Calculated properties

DFT (r2SCAN) run on BaCeFe2O6 (P4/mmm) (remark: doubtful) finished: maximum spin magnetic moment on a single atom = 3.399 Bohr magnetons
r2SCAN+rVV10 run on triclinic C12H36Cl12O6S6Tc3 (P-1, triclinic), under 3 GPa finished: maximum spin magnetic moment on a single atom = 2.182 Bohr magnetons